First-principles data

* substitutional nitrogen impurity (N_O) in an amorphous oxide of In and Zn in the atomic ratio 5:1, at an O site with original In–O bond lengths of 2.09, 2.10 and 2.16 Å, E_F at the CBM, referenced to ½N2 and ½O2: HISS (remark: a learned potential made the glass; not checked against measurements, and a related check on crystals missed; one site in one model; may include the glass's own relaxation) E_f (q = +1) 5.24 eV, E_f (q = -1) 4.18 eV